{"formula": "cubic ceria", "case": "ε_[001] = -1.5%, uniaxial", "xc": "M05", "theoretical E_gap [eV]": 4.44, "measured": "unstrained CeO2 (Fm-3m): band gap = 3.2 eV (bulk)"}
{"formula": "RbCsO", "sg": "F-43m", "xc": "DD-PBE0", "theoretical E_gap [eV]": 3.38}
{"formula": "CuAl2Se3I", "sg": "Cm", "case": "at 8 GPa", "xc": "HSE12s+SOC", "theoretical E_gap [eV]": 2.40}
{"formula": "NICl", "sg": "P-1", "xc": "PBEsol+D3(BJ)", "theoretical E_gap [eV]": 1.26}